Simulation summary

tetragonal LaSc$_{2}$S$_{4}$Br (space group P4/mmm, no. 123) / r²SCAN (remark: doubtful) / average high-frequency dielectric constant 5.311 / long-wavelength index of refraction (isotropic average) 2.305